{"compound": "Hf2PbC", "space_group": "P63/mmc", "method": "GGA-PBEsol", "ratio of the highest to the lowest resistivity by direction": 3.72, "phonon-limited resistivity at 300 K along the best direction [μΩ cm]": 11.61, "resistivity at 300 K of a square wire 8 nm wide [μΩ cm]": 20.7, "Drude lifetime of the electrons at 300 K [fs]": 11.8, "plasma energy in PBEsol [eV]": 5.20, "phonon-limited resistivity at 77 K by Ziman's formula [μΩ cm]": 2.69}